Simulation summary

Within r2SCAN+rVV10, CH$_{6}$GeI$_{3}$N$_{3}$ in P2$_{1}$/c, #14 is found to have a ΔH$_{f}$ of -0.36 eV atom⁻¹.
Within r²SCAN, YSc$_{2}$Ni in Cmcm, #63 is found to have an atomic volume of 22.7 Å³/atom.